PBEsol gives SrPbF6 (R-3, rhombohedral) (remark: doubtful: two programs disagree under PBEsol) a hole mass (harmonic mean over directions) of 5.478 m_e and a Poisson's ratio (Hill average) of 0.321.

r2SCAN predicts that ZnHfO3 (R-3c, rhombohedral) has a hole mass (harmonic mean over directions) of 1.426 m_e.

r²SCAN+D3(BJ) predicts that SiCl4 (I-43m, cubic) (pressurized to 0.5 GPa) has a hole mass (harmonic mean over directions) of 1.873 m_e.

PBEsol gives InScZnO4 (R3m, rhombohedral) (biaxial ε∥ = +1%, (0001) plane) (remark: doubtful) a hole mass (harmonic mean over directions) of 2.171 m_e.

LDA gives C24H16 (P2_1, monoclinic) (pressurized to 8 GPa) (remark: doubtful: the gap is so narrow that the bands may be inverted) a hole mass (harmonic mean over directions) of 0.929 m_e.

TASK predicts that post-perovskite MgGeO3 (biaxial ε∥ = +1%, (001) plane) (remark: doubtful) has a hole mass (harmonic mean over directions) of 1.636 m_e.

GLLB-SC gives Mg2SnGeP4 (I-4, tetragonal) a hole mass (harmonic mean over directions) of 0.397 m_e.

r2SCAN predicts that Cs2RbTaS2Se2 (Cmm2, orthorhombic) has a hole mass (harmonic mean over directions) of 2.020 m_e and an energy relative to the Fmm2 order of -8.901 meV/atom.

r2SCAN predicts that HgMg4S5 (I-4, tetragonal) (uniaxial strain ∥ [110]: +4.5%, transverse dimensions constant) has a hole mass (harmonic mean over directions) of 0.803 m_e, an energy relative to the unstrained cell of 12.09 meV/atom and a uniaxial stress, positive in tension of 3.693 GPa.

PBEsol+D3(BJ) gives CH4N2O (P2_12_12, orthorhombic) (pressurized to 1 GPa) a hole mass (harmonic mean over directions) of 2.918 m_e.

PBEsol gives BaSrCa2Se8 (P422, tetragonal) (with the lattice vectors of BaSrCa2Te8) a hole mass (harmonic mean over directions) of 0.507 m_e.

GLLB-SC gives CuPt-ordered Ga2PAs (R3m) (at 0.5 GPa) a hole mass (harmonic mean over directions) of 0.181 m_e.